Calculated properties

Crystal, Space group, System, Theory, Result
Ta4TiC5, "R-3m, rhombohedral", "B dopant on a C site (site 2 of 3), site fraction 1/20", DFT-HSE06, mean density of states in a window of roughly ±0.4 eV centred on E_F 0.252 states/eV per atom
CsAgCl3, "I4/mmm, tetragonal", "neutral Ag antisite on the Cl site (5-fold site), calculated in a cell of 40 atoms", AM05, mean density of states in a window of roughly ±0.4 eV centred on E_F 0.257 states/eV per atom
Ba6NiCu, "P-31c, trigonal", -, DFT-r2SCAN, mean density of states in a window of roughly ±0.4 eV centred on E_F 0.939 states/eV per atom
WMo5N6, "R32, rhombohedral", "neutral vacant Mo site (site 1 of 3), calculated in a cell of 48 atoms", HISS, mean density of states in a window of roughly ±0.4 eV centred on E_F 0.401 states/eV per atom
Ba4O3, R-3m, -, vdW-DF2, mean density of states in a window of roughly ±0.4 eV centred on E_F 0.500 states/eV per atom
CoNiCu5, "I4mm, tetragonal", "Fe dopant on a Ni site, site fraction 1/5", DFT-PBEsol, mean density of states in a window of roughly ±0.4 eV centred on E_F 0.602 states/eV per atom; spin polarization P close to the Fermi level -37.70 %; net magnetic moment of the simulation cell (spin only) 12.06 μ_B; highest spin moment of any atom 2.506 μ_B
YB4, P4/mbm, "P substituting for B (site 1 of 3), 1 in 32", DFT-r2SCAN, mean density of states in a window of roughly ±0.4 eV centred on E_F 0.124 states/eV per atom
Ti10CuSb5, "C2, monoclinic", "neutral vacant Ti site (15-fold site), calculated in a cell of 32 atoms", DFT-HSE06, mean density of states in a window of roughly ±0.4 eV centred on E_F 0.600 states/eV per atom